Crystal, Space group, Functional, Remark, Formation energy referenced to the P-3m1 phases of Y2ZrC3 and Y2HfC3 [meV per atom]
Y4HfZrC6, "C2/m, no. 12", OFR2, doubtful: it includes the strain energy of another functional's geometry, 0.567